crystal & space group & case & theory & remark & formation energy [eV] \\
\hline
Ta$_2$NbVO$_{10}$ & Amm2 & neutral antisite Nb on the Ta sublattice (site 1 of 2), 28-atom cell, from the pure elements & hybrid DFT (HSE06) & doubtful & 0.58 \\
HfTa$_3$Si$_2$ & Fmm2 & neutral C interstitial, 36-atom cell, from the pure elements & DFT (PBEsol) & - & 1.22 \\
Ca$_3$Ni$_4$Sn$_4$ & I$\bar{4}$3m & neutral antisite Ca on the Sn sublattice, 33-atom cell, from the pure elements & vdW-DF-C09 & doubtful: it includes the strain energy of another functional's geometry & 1.30 \\
ZrIrAs & P31m & neutral As vacancy (next to 6 Ir and 3 Zr), 27-atom cell, from the pure elements & MACE-MPA-0 (machine-learned potential) & - & 0.24 \\
ordered Ta$_{0.5}$Nb$_{0.5}$As$_{1.25}$P$_{0.75}$ & Cm & neutral As self-interstitial, 36-atom cell, from the pure elements & rev-vdW-DF2 & doubtful: it includes the strain energy of another functional's geometry & 4.56 \\
ordered In$_{0.125}$Ga$_{0.875}$P$_{0.125}$Sb$_{0.875}$ & Cm & neutral Ga vacancy (site 7 of 7), 32-atom cell, from the pure elements & DFT (LDA) & doubtful: it includes the strain energy of another functional's geometry & 2.19 \\
K$_2$B$_2$S$_7$ & P$\bar{1}$ & neutral S vacancy (site 2 of 4), 44-atom cell, from the pure elements & DFT (LDA) & doubtful: it includes the strain energy of another functional's geometry & 1.16 \\
Y$_8$As$_4$PSe$_3$ & R$\bar{3}$m & neutral antisite P on the As sublattice (site 1 of 2), 32-atom cell, from the pure elements & DFT (PBEsol) & - & -0.15 \\
NbNi4Al5 & P4/mmm & neutral Al vacancy (site 3 of 3), 40-atom cell, from the pure elements & DFT (PBEsol) & - & 2.81 \\
HfZrSnN & P-6m2 & neutral Zr interstitial, 32-atom cell, from the pure elements & hybrid DFT (HSE06) & doubtful: it includes the strain energy of another functional's geometry & 5.52 \\
NbAuAl & P$\bar{6}$m2 & neutral Nb vacancy, 36-atom cell, from the pure elements & DFT (PBEsol) & - & 1.17 \\
TiCoNi$_2$Al$_4$ & P4/mmm & neutral antisite Co on the Al sublattice, 32-atom cell, from the pure elements & DFT (PBEsol) & - & 0.70 \\